Computed values

1. powellite (calcium molybdate), calcium-site cobalt, x_Co = 10%: PBEsol+DMFT largest lasting moment of a d shell in the paramagnet 2.946 μB, largest instantaneous moment of a d shell 2.961 μB
2. TiSnS<sub>2</sub>Se<sub>2</sub> (Imm2, No. 44), (110) surface, t<sub>film</sub> = 10.2 Å: optB88-vdW ionization potential 5.91 eV
3. Hf<sub>2</sub>Zn (I4/mmm, No. 139), hafnium-site tantalum, 1/18 substitution: N12 density of states within about 0.4 eV of the Fermi level 0.741 states/eV per atom
4. TiCoAl<sub>4</sub> (Amm2, No. 38), neutral aluminum-on-cobalt antisite, 36-site supercell, all Δμ = 0 relative to the elemental phases: PET-OMat-S (machine-learned potential) formation energy 0.86 eV
5. LaAuInGa<sub>2</sub>, (100) thin film, film thickness ca. 9 Å, Miller indices {100} in the underlying tetragonal lattice, Tl substitution at the outermost Ga positions: DFT-r2SCAN computed band gap 0.00 eV
6. MgAl<sub>2</sub>Se<sub>4</sub> (I-42m, No. 121): DFT (LDA) (remark: doubtful) hole mass (harmonic mean over directions) 0.821 m_e
7. PdNi<sub>6</sub> (R-3m, No. 166), (11-20) surface, t<sub>film</sub> = 5.0 Å: DFT-PBEsol surface energy 2.43 J/m2
8. LiSrBi (P4/nmm, No. 129), lithium-site zinc, 1/8 substitution: rev-vdW-DF2 (remark: doubtful: it includes the strain energy of another functional's geometry) substitution energy 1.22 eV
9. Co8Ni2Pt (C2/m): SOGGA (remark: doubtful: it includes the strain energy of another functional's geometry) energy of mixing from Co8Ni3 and Co8Pt3 in the C2/m structure 7.561 meV/atom
10. ScNbP (Pnma, No. 62): optPBE-vdW (remark: doubtful: it includes the strain energy of another functional's geometry) formation energy -1.04 eV/atom
11. Hf<sub>3</sub>Cr<sub>2</sub>N<sub>5</sub> (I4/mmm, No. 139), (110) surface, t<sub>film</sub> = 8.8 Å: DFT-r2SCAN magnetic moment 0.65 μB/atom
12. Ca<sub>2</sub>Pt<sub>3</sub>Zn (R-3m, No. 166), neutral hydrogen interstitial defect, 24-site supercell, all Δμ = 0 relative to the elemental phases: DFT-HSE06 (remark: doubtful: it includes the strain energy of another functional's geometry) formation energy 0.10 eV
13. WMo<sub>11</sub> (Immm, No. 71): r²SCAN+SOC density of states within about 0.4 eV of the Fermi level 0.581 states/eV per atom
14. Zr<sub>4</sub>CoRu<sub>3</sub>Si<sub>4</sub> (P-1, No. 2): DFT-PBEsol (remark: doubtful: it relaxed to a cell whose proportions differ from the given one's by over 8%) density of states within about 0.4 eV of the Fermi level 0.550 states/eV per atom, shear modulus (Hill average) 96.38 GPa, Young's modulus (Hill average) 248.1 GPa, highest zone-centre vibration of the computed cell 423.6 cm⁻¹, energy of mixing from ZrCoSi and ZrRuSi in the Cmcm structure -0.229 meV/atom, Poisson's ratio (Hill average) 0.287
15. Au4Cu3In (C2/m): DFT-r2SCAN lattice constant a 5.950 Å, lattice constant b 5.950 Å, lattice constant c 7.703 Å
16. Sn<sub>2</sub>SSe<sub>3</sub> (Pmn2<sub>1</sub>, No. 31): rev-vdW-DF2 volume 25.7 Å³/atom